Computed values

Calculations on ZrB12 (Fm-3m) (r2SCAN structure) with LAK yield a ballistic conductance per area (across the (001) plane) of 0.505 ×10¹⁵ S/m², a ballistic conductance per area (across the (110) plane) of 0.577 ×10¹⁵ S/m² and a ballistic conductance per area (across the (111) plane) of 0.595 ×10¹⁵ S/m².
With r²SCAN+rVV10, we obtain for monolayer MoS2, after adsorbing 0.7 O per nm² (1.40 nm² cell) a highest occupied level of the slab (relative to vacuum) of -6.45 eV and a lowest unoccupied level of the slab (relative to vacuum) of -4.68 eV.
With B3LYP-D4/C-PCM with 12 explicit outer waters, we obtain for [Sb(SO4)(OH)(H2O)3] in water (square pyramidal, singlet, ligand bound by 1 sulfuryl O; ligand, in any protonation state: sulfate) a mean bond length from Sb to the ligand's sulfuryl O of 2.199 Å, a mean bond length from Sb to hydroxide of 2.008 Å, a mean bond length from Sb to water of 2.388 Å, a number of hydrogen bonds donated to the outer waters of 4 and a number of hydrogen bonds accepted from the outer waters of 6.
With LAK + Boltzmann transport with a constant mean free path, we obtain for InBi (P4/nmm) (r2SCAN structure) (remark: the same calculation in r2SCAN missed its lab check; without dispersion, so weakly bound layers or chains may lie too far apart; the mean Hall coefficient's sign depends on the scattering that is assumed) an ordinary weak-field Hall coefficient at 295 K (negative if electron-like) (field along a) of 2.21 ×10⁻¹⁰ m³/C, an ordinary weak-field Hall coefficient at 295 K (negative if electron-like) (field along c) of 9.80 ×10⁻¹⁰ m³/C and an ordinary weak-field Hall coefficient at 295 K (negative if electron-like) (averaged over directions) of 4.75 ×10⁻¹⁰ m³/C.